DFT results

Task: estimate the HSE result for Fe on Ga's site next to Zn on Ga's site in wurtzite GaN (P63mc) (charge 0, spin 2, about C1 symmetry, nucleus: Ga with 4 N at 1.94 to 1.97 Å, 3.21 Å from the atom with the most spin).
Answer: CQ(⁶⁹Ga) 9.08 MHz, η 0.31, local spin population from Voronoi analysis 0.011 electrons, local s-channel spin population (PAW-sphere projection) 0.003 electrons, integrated p spin density inside the atomic PAW sphere 0.007 electrons and d-projected spin magnetization within the atom's PAW sphere 0.002 electrons